ωB97X-D3(BJ) gives gaseous SiMeBr (name: bromo(methyl)silicon) a net Hirshfeld charge on the Si atom of 0.24 e, a Hirshfeld (stockholder) charge of the coordinated methyl group of -0.10 e and a net Hirshfeld charge on the Br atom of -0.14 e.
rev-vdW-DF2 predicts that the band of the Si-Si stretch of SiH3 bonded to Si (mixed with the motion of the slab's own bonds; one mode per cell) at the reacting site after the step Si2H6(g) → Si2H5* + H* (at the two atoms of one dimer (bare Si and bare Si)) on Si(001)-(2×1) surface terminated with hydrogen except at the reaction site (2.4 nm² surface cell) (remark: not checked against measurements; the product may have lower forms) has a per-cell infrared absorption intensity for light polarized normal to the surface of 0.0 km/mol.
r2SCAN + a Boltzmann size-effect model predicts that C15 ZrMo2 (Fd-3m) ((110) top surface, current along [1-10], single crystal with fully diffuse surfaces) (remark: not checked against measurements; its bulk resistivity comes from a calculation that missed its lab check) has a ρ_film (5 nm, 295 K) of 23.1 uOhm cm, a ρ_film (10 nm, 295 K) of 18.1 uOhm cm and a ρ_film (20 nm, 295 K) of 15.4 uOhm cm.
r2SCAN predicts that vacancy-assisted Ag migration in molybdenum mononitride (MoN) (#62) (Mo-site substitution plus Mo vacancy, b < c < a cell convention) (remark: this method missed its lab check; the perfect host can distort, which makes this less sure; a structure wasn't relaxed in its final electronic state) has an extrinsic diffusion activation energy (fixed vacancy concentration) of 2.28 eV.
LC-ωPBE-D3(BJ)/SMD//B3LYP-D4 predicts that the breaking of the Si-N bond in a cluster model of SiCN, Si(CH₃)₃-NHSiH₃, on reaction with H₃PO₄ in the aqueous phase (explicit solvation by 3 extra waters, 1 molar etchant, direct channel, not via an adduct) (remark: this method missed its lab check; ωB97M-V's Si-N barriers are far below those from measured etch rates) has a Gibbs energy of activation at 25 °C taken as the largest increase from the reactants or any preceding minimum of 46.9 kJ mol⁻¹ and a log10 of the Eyring rate constant per bond (s⁻¹) at 25 °C and 1 M etchant of 4.6.
r2SCAN with semicore states predicts that an O atom (bonded to 2 Ga and 1 Zn at 1.81 to 2.00 Å) in low-density amorphous structure of InGaZnO₄ at 5.24 grams per cubic centimetre (quenched, defect-free, sample ID 8) (remark: such values missed their lab check; a learned potential made the glass) has a ¹⁷O quadrupole coupling C_Q (eQV_zz/h) of 5.33 MHz.
ωB97M-V//ωB97X-D3(BJ) gives the gas-phase dissociative electron attachment e⁻ + Se(NH2)(NEtMe) → Se(NEtMe) + NH2⁻ (remark: not checked against measurements) a thermodynamic threshold energy at 0 K of 1.54 eV.
ωB97M-V/SMD//B3LYP-D4 gives intermediate 1 in the scission of the Si-Ge bond of SiGe (cluster model SiH(GeH₃)F-GeH₃) by HF in an aqueous medium (3 further explicit waters, etchant at 1 mol/L, associative path; at this point: adduct) a Wiberg bond index of the Si–Ge bond to the leaving group of 0.94, an IAO charge on the central Si atom of 0.88 e and a leaving Ge atom charge (IAO) of 0.17 e.
LDA gives TiO₂:Ca,F (rutile, 1 Ca_Ti + 2 F_O in 16 f.u.) (configuration: lowest energy found, geometry: stress-free, space group: P1, axes: ideal rutile with a ≤ b, single domain, 0 K, fixed strain) (remark: the same calculation in r2SCAN+rVV10 missed its lab check; the rutile cell can't hold a distortion that may lower it; the cell is polar, so this may be a frozen ferroelectric's response; undoped rutile TiO2 comes out much too soft) a mean static relative permittivity of 231, an εa(0) of 184, a static permittivity εb of 174 and a static dielectric constant along c of 336.
ωB97M-V//ωB97X-D3(BJ) predicts that gaseous Ir(acac)(chd) (name: (acetylacetonato)(1,3-cyclohexadiene)iridium) has an energy change on structural relaxation of the cation after vertical ionization of -0.20 eV.
HSE06 on r2SCAN geometries predicts that the four-layer hexagonal inclusion on (111) in boron phosphide (BP) (#216) (both interfaces combined) has a change in electron potential energy across the fault in the direction of the cation face of -0.206 eV.
r2SCAN gives Ti at the Cu/TiN coincidence phase boundary with (111) planes facing each other and N-terminated TiN (1 solute per 0.66 nm², 4:3 surface unit cell match, twist angle 30°, TiN strain -2.4% and -2.4%) (remark: this method missed its lab check; an idealized interface, with no sites tried inside the TiN; the two sides sheared, so it depends on the coverage) a Rice-Wang change in work of separation per solute atom, solute on the Cu fracture surface (negative if embrittling) of 2.62 eV and a W_sep(segregated) − W_sep(clean), solute on the Cu free surface of 0.63 J/m2.
unimolecular rate theory on r2SCAN-D4//PBE0-D3(BJ) predicts that gaseous ZnI2 (partial pressure 10 Pa in 100 Pa of N₂) (remark: the same calculation in ωB97M-V missed its lab check on main-group rates) has an upper bound on the total one-step unimolecular decomposition rate constant, as log10(k/s⁻¹), at 100 °C of -30.7, an upper bound on the total one-step unimolecular decomposition rate constant, as log10(k/s⁻¹), at 200 °C of -22.0, an upper bound on the total one-step unimolecular decomposition rate constant, as log10(k/s⁻¹), at 300 °C of -16.4 and an upper bound on the total one-step unimolecular decomposition rate constant, as log10(k/s⁻¹), at 400 °C of -12.5.
r2SCAN+rVV10 gives CO₂ on the chlorinated monoclinic HfO₂(1̄11) slab, terminal Cl at 2.3 nm⁻² and bridging Cl at 6.9 nm⁻² (undissociated, 0.76 molecules/nm²) a shortest adsorbate-surface C(ads)···Cl(surf) contact (non-bonded) of 3.25 Å and a largest change in C-O bond length on adsorption of 0.003 Å.
r2SCAN predicts that an O atom (bonded to 1 In, 1 Ga and 1 Zn at 1.86 to 2.09 Å) in amorphous InGaZnO_x (In/Ga/Zn molar ratio 2/2/1) (quenched, defect-free, sample ID 6) (remark: such values missed their lab check; a learned potential made the glass) has a ¹⁷O quadrupole coupling C_Q (eQV_zz/h) of 2.88 MHz and an EFG asymmetry parameter η of 0.57.
scalar-relativistic r2SCAN predicts that an isolated pair of neutral Ag and Hg atoms (lowest electronic state found, head-on collision, by centre-of-mass energy) (remark: not checked against measurements) has a r_min at 1000 eV of 0.755 Å and a r_min at 3000 eV of 0.555 Å.
r2SCAN+rVV10 gives a free-standing (111) film of 6 cation layers cut from polar orthorhombic (Pca21) ZrO2 (polar axis c, 1×2 cell, with 2 × (OH⁻ added on the positive face and H⁺ added on the negative face) per 92 Å² cell) (remark: not checked against measurements) a distance between cation planes 1 and 2, counting from the positively polarised side of 2.956 Å, a distance between cation planes 2 and 3, counting from the positively polarised side of 2.961 Å, a distance between cation planes 3 and 4, counting from the positively polarised side of 2.964 Å, a distance between cation planes 4 and 5, counting from the positively polarised side of 2.971 Å and a distance between cation planes 5 and 6, counting from the positively polarised side of 2.954 Å.
r2SCAN gives an O atom (bonded to 1 In and 3 Zn at 1.89 to 2.41 Å) in In-Zn-O in the amorphous phase (In:Zn at. ratio 1:5) (quenched, defect-free, sample ID 2) (remark: such values missed their lab check; a learned potential made the glass) a ¹⁷O quadrupole coupling C_Q (eQV_zz/h) of 3.83 MHz and an EFG asymmetry parameter η of 0.66.
HSE06 on r2SCAN geometries gives a Zn atom (bonded to 4 O; 3.98 Å from the defect) at an O vacancy holding one H (charge +1; as H on metal; the missing O was bonded to 4 In; nearest metals In at 2.0 Å, In at 2.3 Å, In at 2.5 Å, In at 2.7 Å and In at 3.6 Å) in amorphous In-Ga-Zn oxide (In:Ga:Zn = 2:1:1) (remark: such values missed their lab check; a learned potential made the glass) a nuclear quadrupole coupling constant C_Q of ⁶⁷Zn of 18.6 MHz.
r2SCAN gives an extra Co atom in amorphous Si3N4 (charge 0, mean over cells' lowest sites) (remark: not checked against measurements; a learned potential made the glass; the guest binds to a flaw of the glass in some cells) a dissolution energy relative to bulk Co of 1.30 eV and an E_sol (ref. free Co atom) of -3.33 eV.
transition-state theory on HSE06-D3(BJ)//r2SCAN+rVV10 with a ωB97M-V cluster correction gives the etch step (*O)2Si(CH3)2 + HCl(g) → (*O)2SiCl(CH3) + CH4(g) (HCl replacing CH3) on amorphous SiO2 with 4.1 Si-CH3 per nm² (at the Si that starts bonded to O at 1.64, O at 1.65, C at 1.84 and C at 1.85 Å, whose 1.84 Å bond breaks, 1.45 nm² cell) (remark: r2SCAN+rVV10 missed its lab check on barriers; may include the release of crowding strain; one patch of a glass that a learned potential made; one site of one small amorphous model) a log10 of the reaction rate per free site in s⁻¹ from the gas phase at 1 Torr and 25 °C of -26.4, a log10 of the reaction rate per free site in s⁻¹ from the gas phase at 1 Torr and 250 °C of -14.1, a log10 of the reaction rate per free site in s⁻¹ from the gas phase at 1 Torr and 600 °C of -7.4, a log10 of the rate constant in s⁻¹ for passage from the adsorbed state through the TS at 25 °C of -21.8, a log10 of the rate constant in s⁻¹ for passage from the adsorbed state through the TS at 250 °C of -7.6 and a log10 of the rate constant in s⁻¹ for passage from the adsorbed state through the TS at 600 °C of -0.1.
r2SCAN+rVV10 predicts that lutetium-doped Hf₀.₅Zr₀.₅O₂ in the polar Pca2_1 phase, Lu on 6.25% of cation sites with compensating V_O on 1.56% of O sites ((001)-oriented film at 0% biaxial strain, single Hf₁₅Zr₁₅Lu₂O₆₃ special quasirandom structure) has a Z*(Lu), mean of 3.86 e, a Z*(Hf), mean of 5.21 e, a Z*(Zr), mean of 5.30 e and a Z*(O), mean of -2.62 e.
optB88-vdW//r2SCAN+rVV10 predicts that W(CO)6 adsorbed on a full inhibitor layer of (dimethylamino)trimethylsilane (bound by SiMe3(NMe2) + H* → SiC3H9* + C2H7N; 2.7 per nm²), less one molecule per cell, on amorphous Al₂O₃ film surface with an areal OH density of 7.2/nm² (surface cell area 1.11 nm²) (remark: not checked against measurements; one patch of a glass that a learned potential made; the slab has a lower form) has an adsorption energy for molecular (undissociated) adsorption, negative if favorable of -0.86 eV.
RPBE//r2SCAN+rVV10 predicts that initially bare Ge(100), with buckled dimers (p(2×2)), after adsorbing 9.4 N per nm² (1.28 nm² cell) (remark: a rebuilt layer, which a real surface needn't reach; r2SCAN+rVV10 missed its lab check on level shifts) has a shift of the vacuum level from the unmodified surface, relative to the potential deep in the slab of -0.22 eV.